Simulation summary

| compound | space group | system | functional | remark | result |
|---|---|---|---|---|---|
| Hdmap adsorbed on Si-terminated NiSi2(111) | - | Hdmap: 1-dimethylamino-2-propanol | detailed balance with unit sticking on r2SCAN+rVV10//rev-vdW-DF2 | the same calculation in rev-vdW-DF2 missed its lab check on binding energies | common logarithm of the desorption rate coefficient k_des in s⁻¹ at 200 °C 5.8; common logarithm of the desorption rate coefficient k_des in s⁻¹ at 300 °C 7.8; common logarithm of the desorption rate coefficient k_des in s⁻¹ at 400 °C 9.2 |
| SiO2 on Si(001) | - | O atom (bonded to 2 Si at 1.62 to 1.63 Å with an angle of 148°; 2.0 Å from the defect's centre; 0.7 Å into the Si from the interface) at a Si dangling bond (backed by two Si and one O) with added F (charge 0; 0.7 Å into the Si from the interface) in a stack | r2SCAN ΔSCF on HSE06 geometries | atoms' shifts narrowly missed their lab check; one small model of the interface | O 1s BE shift vs. the same atom without the defect 0.16 eV |
| m-ZrO2 | - | Ga dopant on a Zr site (Ga_Zr) | HSE | - | shortest Ga–O bond length, q = +1 1.87 angstrom; Ga dopant offset from the lattice site at q = +1 0.46 angstrom; shortest Ga–O bond length, q = -1 1.93 angstrom; Ga dopant offset from the lattice site at q = -1 0.17 angstrom |
| Pt_5 cluster on the clean wurtzite ZnO(10-10) surface | - | lowest form found, unreacted with the surface | rev-vdW-DF2 | the same calculation in r2SCAN+rVV10 missed its lab check; rests on an intact structure that is metastable against reacting with the surface | adatom detachment energy (one atom, final state an isolated adatom) 2.00 eV; fragmentation energy, N → 3 + 2 atoms, both fragments adsorbed 2.54 eV |
| reaction Ru(cyclo[CH2CHCHCHCHCH])* → Ru* + cyclo[CH2CHCHCHCHCH]* on Ru(0001) precovered with 9.8 O per nm² | - | 1.02 nm² cell | optB88-vdW//rev-vdW-DF2 | the same calculation in rev-vdW-DF2 missed its lab check on clean surfaces' barriers; the barrier may be too high, as the path starts above the reactants' lowest state; the layer rearranges into a higher form than its reference, and a lower one may exist; the clean surface's value is doubtful; DFT didn't follow the whole path; it binds differently on the clean surface | E_TS(covered) − E_TS(clean), both relative to the gas phase 2.28 eV |
| cubic Cu | Fm-3m, No. 225 | complex of an interstitial N atom and a substitutional S_Cu defect, 108-site supercell | PBEsol on rescaled r2SCAN geometries | not checked against measurements | E_b of the most stable configuration found (E_b > 0 for attraction) 0.136 eV |
| clean (100) surface of TiN | - | reaction Ru(EtCp)(dmpd) → Ru(dmpd)* + EtCp* (Ru(EtCp)(dmpd) = (2,4-dimethylpentadienyl)(ethylcyclopentadienyl)ruthenium) at a full inhibitor layer of butanethiol (bound by BuSH → C4H9S* + ½ H2; 5.6 per nm²), 1.78 nm² cell, gas at 10 Pa | transition-state theory on r2SCAN+rVV10 | not checked against measurements; a structure isn't fully relaxed; a surface atom is drawn up, over an unknown barrier; from a constrained structure, not a true saddle; its electronic state is in doubt; the final products' energy is unknown; the inhibitors move aside, over an unknown barrier; the reference layer relaxed to a lower form; with estimated vibrations | log10(r_net / s⁻¹) per site at 150 °C, competing reactions neglected -88.7; log10(r_net / s⁻¹) per site at 250 °C, competing reactions neglected -72.0; log10(r_net / s⁻¹) per site at 350 °C, competing reactions neglected -60.6 |
| c-BN | - | vacancy–C complex (V_B–C_N), in its lowest form at each charge | DD-r2SCAN | not checked against measurements | transition level ε(0/-) measured from the VBM 2.50 eV; pressure coefficient of the (0/-1) transition level relative to the valence band maximum 1 meV/GPa; pressure derivative of the (0/-1) level depth below the conduction-band minimum 2 meV/GPa |